SnAu2Ba2 (space group C2/m) by r2SCAN -> lattice parameter along the a axis 8.137 angstrom, c 4.857 angstrom, D_calc 8.574 g cm⁻³, mean NN distance 3.111 angstrom, mean Ba–neighbor distance (15 nearest neighbors) 3.746 angstrom